MACE-MPA-0 (machine-learned potential) run on hexagonal C1 N4 Nb5 (P-6m2, No. 187) finished: Voigt–Reuss–Hill shear modulus = 140.2 GPa, polycrystalline Young's modulus (Hill) = 372.4 GPa, elastic stiffness coefficient c11 = 579.4 GPa, elastic stiffness coefficient c12 = 264.0 GPa, elastic stiffness coefficient c13 = 221.1 GPa, elastic stiffness coefficient c33 = 673.7 GPa
MACE-MPA-0 (machine-learned potential) run on TaCoSi (Cmcm) finished: Voigt–Reuss–Hill shear modulus = 118.2 GPa, polycrystalline Young's modulus (Hill) = 301.4 GPa, VRH Poisson's ratio = 0.275, polycrystalline longitudinal elastic wave velocity vl = 5.847 km/s, polycrystalline shear wave velocity = 3.256 km/s, Debye temperature from elastic constants = 455.5 K
PET-OMat-S (machine-learned potential) run on hexagonal Ti3 Zn1 (P63/mmc, No. 194) finished: Voigt–Reuss–Hill shear modulus = 47.02 GPa, polycrystalline Young's modulus (Hill) = 122.5 GPa, elastic stiffness coefficient c11 = 161.7 GPa, elastic stiffness coefficient c12 = 67.80 GPa, elastic stiffness coefficient c13 = 76.84 GPa, elastic stiffness coefficient c33 = 162.3 GPa
SevenNet-0 (machine-learned potential) run on tetragonal Ir2 Pd1 Si2 (P4/mbm, No. 127) finished: Voigt–Reuss–Hill shear modulus = 32.92 GPa, polycrystalline Young's modulus (Hill) = 94.54 GPa, elastic stiffness coefficient c11 = 288.6 GPa, elastic stiffness coefficient c12 = 262.8 GPa, elastic stiffness coefficient c13 = 196.2 GPa, elastic stiffness coefficient c33 = 325.8 GPa
PET-OMat-S (machine-learned potential) run on rhombohedral Ag1 Cl6 Na1 Pb1 Sn1 (R3, No. 146) finished: Voigt–Reuss–Hill shear modulus = 4.10 GPa, polycrystalline Young's modulus (Hill) = 11.48 GPa, elastic stiffness coefficient c11 = 26.81 GPa, elastic stiffness coefficient c12 = 19.93 GPa, elastic stiffness coefficient c13 = 14.85 GPa, elastic stiffness coefficient c33 = 22.82 GPa
PET-MAD-S 1.6 (machine-learned potential) run on rhombohedral As2 La1 Ru1 (R-3m, No. 166) finished: Voigt–Reuss–Hill shear modulus = 35.10 GPa, polycrystalline Young's modulus (Hill) = 92.96 GPa, elastic stiffness coefficient c11 = 187.3 GPa, elastic stiffness coefficient c12 = 86.48 GPa, elastic stiffness coefficient c13 = 70.67 GPa, elastic stiffness coefficient c33 = 76.06 GPa
SevenNet-0 (machine-learned potential) run on Ba2Ag5LaSe5S (Cm) finished: Voigt–Reuss–Hill shear modulus = 14.81 GPa, polycrystalline Young's modulus (Hill) = 39.61 GPa, VRH Poisson's ratio = 0.337, polycrystalline longitudinal elastic wave velocity vl = 3.138 km/s, polycrystalline shear wave velocity = 1.555 km/s, Debye temperature from elastic constants = 173.8 K
SevenNet-l3i5 (machine-learned potential) run on tetragonal Ca1 Rh1 Sn5 (P4/mmm, No. 123) finished: Voigt–Reuss–Hill shear modulus = 11.29 GPa, polycrystalline Young's modulus (Hill) = 31.91 GPa, elastic stiffness coefficient c11 = 87.05 GPa, elastic stiffness coefficient c12 = 52.60 GPa, elastic stiffness coefficient c13 = 53.24 GPa, elastic stiffness coefficient c33 = 67.81 GPa
PET-MAD-S 1.6 (machine-learned potential) run on cubic In1 Ir3 (Pm-3m, No. 221) finished: Voigt–Reuss–Hill shear modulus = 80.93 GPa, polycrystalline Young's modulus (Hill) = 217.4 GPa, elastic stiffness coefficient c11 = 294.2 GPa, elastic stiffness coefficient c12 = 200.0 GPa, elastic stiffness coefficient c44 = 116.3 GPa, VRH Poisson's ratio = 0.343
GGA-PBEsol run on BaGe2O5 (P-1) finished: Voigt–Reuss–Hill shear modulus = 56.51 GPa, polycrystalline Young's modulus (Hill) = 140.3 GPa, maximum phonon frequency at Γ (simulation cell) = 765.9 cm⁻¹, VRH Poisson's ratio = 0.241, polycrystalline longitudinal elastic wave velocity vl = 5.221 km/s, polycrystalline shear wave velocity = 3.049 km/s
MACE-MPA-0+D3(BJ) (machine-learned potential) run on monoclinic ordered Ga0.8Al0.2As0.4Sb0.6 (Cm, No. 8) finished: Voigt–Reuss–Hill shear modulus = 27.57 GPa, polycrystalline Young's modulus (Hill) = 71.59 GPa, VRH Poisson's ratio = 0.298, calculated Vickers hardness (empirical relation) = 4.163 GPa, polycrystalline longitudinal elastic wave velocity vl = 4.292 km/s, polycrystalline shear wave velocity = 2.301 km/s
PET-OMat-S (machine-learned potential) run on rhombohedral Al1 In4 N4 Sb1 (R3m, No. 160) finished: Voigt–Reuss–Hill shear modulus = 31.99 GPa, polycrystalline Young's modulus (Hill) = 85.42 GPa, elastic stiffness coefficient c11 = 133.2 GPa, elastic stiffness coefficient c12 = 61.86 GPa, elastic stiffness coefficient c13 = 60.53 GPa, elastic stiffness coefficient c33 = 145.6 GPa
PET-OMat-S (machine-learned potential) run on hexagonal Co1 Cu2 Sn2 (P-6m2, No. 187) finished: Voigt–Reuss–Hill shear modulus = 51.54 GPa, polycrystalline Young's modulus (Hill) = 133.8 GPa, elastic stiffness coefficient c11 = 180.4 GPa, elastic stiffness coefficient c12 = 92.65 GPa, elastic stiffness coefficient c13 = 54.31 GPa, elastic stiffness coefficient c33 = 232.0 GPa
PET-MAD-S 1.6 (machine-learned potential) run on KNbS2 (P-6m2) finished: Voigt–Reuss–Hill shear modulus = 47.07 GPa, polycrystalline Young's modulus (Hill) = 116.7 GPa, elastic stiffness coefficient c11 = 142.1 GPa, elastic stiffness coefficient c12 = 50.47 GPa, elastic stiffness coefficient c13 = 30.69 GPa, elastic stiffness coefficient c33 = 163.3 GPa
PET-OMat-S (machine-learned potential) run on cubic Ca1 Hg1 Ni4 (F-43m, No. 216) finished: Voigt–Reuss–Hill shear modulus = 50.17 GPa, polycrystalline Young's modulus (Hill) = 131.3 GPa, elastic stiffness coefficient c11 = 168.5 GPa, elastic stiffness coefficient c12 = 87.00 GPa, elastic stiffness coefficient c44 = 57.65 GPa, VRH Poisson's ratio = 0.308
MACE-MPA-0 (machine-learned potential) run on orthorhombic Si1 Ta1 Ti1 (Cmcm, No. 63) finished: Voigt–Reuss–Hill shear modulus = 79.30 GPa, polycrystalline Young's modulus (Hill) = 206.0 GPa, VRH Poisson's ratio = 0.299, polycrystalline longitudinal elastic wave velocity vl = 5.550 km/s, polycrystalline shear wave velocity = 2.972 km/s, Debye temperature from elastic constants = 393.5 K
PET-OMat-S (machine-learned potential) run on monoclinic C4 Ta3 Ti2 V1 (C2, No. 5) finished: Voigt–Reuss–Hill shear modulus = 113.2 GPa, polycrystalline Young's modulus (Hill) = 287.2 GPa, maximum phonon frequency at Γ (simulation cell) = 716.5 cm⁻¹, mixing enthalpy with respect to Immm TiTa2C2 and Immm TiV2C2 = 18.37 meV atom⁻¹, VRH Poisson's ratio = 0.269, polycrystalline longitudinal elastic wave velocity vl = 6.027 km/s
rVV10 run on monoclinic ordered Hf0.5Zr0.5S1.5Se0.5 (Cm, No. 8) finished: Voigt–Reuss–Hill shear modulus = 23.95 GPa, polycrystalline Young's modulus (Hill) = 59.29 GPa, VRH Poisson's ratio = 0.238, hole effective mass (harmonic mean over directions) = 0.426 m_0
PET-MAD-S 1.6+D3(BJ) (machine-learned potential) run on rhombohedral F3 La3 S1 Se2 (R32, No. 155) finished: Voigt–Reuss–Hill shear modulus = 38.67 GPa, polycrystalline Young's modulus (Hill) = 100.9 GPa, elastic stiffness coefficient c11 = 165.9 GPa, elastic stiffness coefficient c12 = 93.32 GPa, elastic stiffness coefficient c13 = 32.91 GPa, elastic stiffness coefficient c33 = 141.2 GPa
GGA-PBEsol run on Rb2NaHgF6 (Fm-3m) finished: Voigt–Reuss–Hill shear modulus = 8.12 GPa, polycrystalline Young's modulus (Hill) = 22.75 GPa, elastic stiffness coefficient c11 = 43.10 GPa, elastic stiffness coefficient c12 = 35.49 GPa, elastic stiffness coefficient c44 = 13.41 GPa, VRH Poisson's ratio = 0.400
SevenNet-0+D3(BJ) (machine-learned potential) run on Al2Se5 (C2/m) finished: Voigt–Reuss–Hill shear modulus = 13.87 GPa, polycrystalline Young's modulus (Hill) = 35.28 GPa, VRH Poisson's ratio = 0.272
MACE-MPA-0 (machine-learned potential) run on monoclinic ordered BePbP0.5As1.5 (C2, No. 5) finished: Voigt–Reuss–Hill shear modulus = 26.49 GPa, polycrystalline Young's modulus (Hill) = 70.29 GPa, maximum phonon frequency at Γ (simulation cell) = 560.6 cm⁻¹, VRH Poisson's ratio = 0.327, polycrystalline longitudinal elastic wave velocity vl = 4.062 km/s, polycrystalline shear wave velocity = 2.060 km/s
GGA-PBEsol run on tetragonal Cu1 Ga1 Hg2 Se4 (I-42m, No. 121) finished: Voigt–Reuss–Hill shear modulus = 20.24 GPa, polycrystalline Young's modulus (Hill) = 54.57 GPa, elastic stiffness coefficient c11 = 74.17 GPa, elastic stiffness coefficient c12 = 50.58 GPa, elastic stiffness coefficient c13 = 52.52 GPa, elastic stiffness coefficient c33 = 79.29 GPa
GGA-PBEsol run on CsSiTe3 (P-1) finished: Voigt–Reuss–Hill shear modulus = 6.41 GPa, polycrystalline Young's modulus (Hill) = 16.42 GPa, VRH Poisson's ratio = 0.281, polycrystalline longitudinal elastic wave velocity vl = 2.103 km/s, polycrystalline shear wave velocity = 1.160 km/s